DFT results

rhombohedral Sn$_2$NbS$_2$ (space group R3m, rhombohedral), wavelength: 633, thickness: 10; r²SCAN; reflectance at 633 nm: 62 %; plasmonic figure of merit −ε′/ε″ at 633 nm: 0.40; CIE L*: 82; red–green coordinate a*: -4; color coordinate b*: 7; chroma C*: 8
Ba3MoN3 (space group P63/m), wavelength: 633, thickness: 10; r2SCAN+rVV10; reflectance at 633 nm: 22 %; plasmonic figure of merit −ε′/ε″ at 633 nm: 0.00; CIE L*: 58; red–green coordinate a*: -6; color coordinate b*: -2; chroma C*: 6
YCCl (space group C2/m); r2SCAN+rVV10; reflectance at 633 nm: 37 %; visible light transmittance of a film 10 nm thick: 94 %; difference in %R between polarizations (λ = 633 nm): 84 points
trigonal TiS$_2$ (space group P$\bar{3}$m1, trigonal), wavelength: 633, thickness: 10; r²SCAN; reflectance at 633 nm: 46 %; plasmonic figure of merit −ε′/ε″ at 633 nm: 0.00; CIE L*: 74; red–green coordinate a*: -8; color coordinate b*: 17; chroma C*: 19
hexagonal BaAuSb (space group P6$_3$/mmc, hexagonal), wavelength: 633, thickness: 10; r²SCAN; reflectance at 633 nm: 51 %; plasmonic figure of merit −ε′/ε″ at 633 nm: 0.00; CIE L*: 76; red–green coordinate a*: -3; color coordinate b*: 10; chroma C*: 11
Ir3Se8 (space group R-3); r²SCAN; reflectance at 633 nm: 43 %; plasmonic figure of merit −ε′/ε″ at 633 nm: 0.00; difference in %R between polarizations (λ = 633 nm): 9 points